## amorphous Hf41Si11N48 with one Hf atom replaced by Al, mean value over the sites sampled
PBEsol on r2SCAN geometries results
remark: not checked against measurements; a learned potential made the glass; some hops end in hardly any well; sites were chosen for an easy hop of the host's atom
vacancy-mediated migration barrier into an adjacent Hf vacancy: 0.67 eV